B27-TiB, substitutional bromine impurity at the boron site, 1 of 16 replaced
functional: DFT-HSE06
density of states within about 0.4 eV of the Fermi level: 0.345 states/eV per atom